First-principles data

Q: What does optB86b-vdW on r2SCAN geometries give for Nb on Al's site in RhAl in Pm-3m (remark: not checked against measurements)?
A: The dissolution energy of Nb with elemental bulk Nb and Al as reference states is 2.10 eV.